Simulation summary

With r²SCAN on r²SCAN+rVV10 geometries, we obtain for a surface O atom (bonded to Si, and to Hf of the adsorbate; accepting an H bond from O; 0.6 Å below the adsorbate-free surface's top heavy atom; one of 2 alike) beside the adsorbed product of the step O-H* + O-Hf(C5H5)(NMe2)2* → (O)2Hf(C5H5)(NMe2)* + HNMe2 (earlier: HfCp(NMe2)3 binds at O-H and loses NMe2 as HNMe2) on amorphous SiO2 with 4.1 OH per nm² (coverage 0.69 per nm²) (remark: one small patch, and a learned potential made the glass; the surface is metastable, as it has a lower form; the product may have lower forms) a Bader charge on O in the ground state of -1.47 e and an O Bader charge (core-hole state, incl. hole charge) of -0.84 e. With r²SCAN on r²SCAN+rVV10 geometries, we obtain for a surface O atom (bonded to H and 2 Al, and to Ta of the adsorbate; donating an H bond to O; 1.4 Å below the adsorbate-free surface's top heavy atom) beside intact adsorbed TaF5 on amorphous Al<sub>2</sub>O<sub>3</sub> surface at a coverage of 7.2 OH per nm² (adsorbed at a surface density of 0.90 × 10¹⁴ per cm²) (remark: one small patch, and a learned potential made the glass; the surface is metastable, as it has a lower form; a bond of the surface opens) a Bader charge on O in the ground state of -1.51 e and an O Bader charge (core-hole state, incl. hole charge) of -0.91 e. Calculations on a silver interstitial defect (Ag<sub>i</sub>) in monoclinic HfO<sub>2</sub> (P2<sub>1</sub>/c, monoclinic) (charge state +1) with r2SCAN meta-GGA yield a mean Bader charge per atom for 2 O atoms lying 2.1 Å from the defect center of -1.25 e, a Bader effective charge of an individual O atom at a distance of 2.2 Å from the defect center of -1.32 e, a mean Bader charge per atom for 2 O atoms lying 2.4 Å from the defect center of -1.29 e, a mean Bader charge per atom for 2 Hf atoms lying 2.6 Å from the defect center of 2.59 e, a Bader effective charge of an individual O atom at a distance of 2.6 Å from the defect center of -1.36 e and a Bader effective charge of an individual O atom at a distance of 2.8 Å from the defect center of -1.35 e.